Calculated properties

We ran r²SCAN + SOC + Boltzmann transport on hcp Re (P63/mmc) (remark: the phonons aren't converged; the lattice has imaginary phonons at 295 K in one or more functionals) and found that its a-axis phonon-limited resistivity at 295 K is 16.9 uOhm cm, its electron-phonon resistivity at 295 K along [001] is 13.8 uOhm cm and its direction-averaged phonon-limited resistivity at 295 K is 15.7 uOhm cm.
We ran ωB97M-V//ωB97X-D3(BJ) on the gas-phase dissociative ionization e⁻ + AlMe(OMe) → Al(OMe)⁺ + CH3 + 2 e⁻ (remark: not checked against measurements) and found that its thermochemical threshold at 0 K is 10.08 eV.
When wurtzite AlN co-doped with Ca (8.33% of cation sites) and Si (8.33% of cation sites) ((0001) film at -2% biaxial strain, one quasi-random Al40Ca4Si4N48 cell) is calculated with DFT (PBEsol) (remark: not checked against measurements), the piezoelectrically stiffened longitudinal sound velocity along the c axis is 10.57 km/s.
When an O atom (bonded to 4 In; 3.25 Å from the defect) at an O vacancy holding one H (charge +1; as H on metal; the missing O was bonded to 3 In; nearest metals In at 2.2 Å, In at 2.2 Å, In at 2.3 Å, In at 3.8 Å and In at 3.8 Å) in non-crystalline In2O3 is calculated with r2SCAN meta-GGA (remark: such values missed their lab check; a learned potential made the glass), the ¹⁷O quadrupole coupling constant (C_Q) is 3.41 MHz and the quadrupole asymmetry parameter η is 0.46.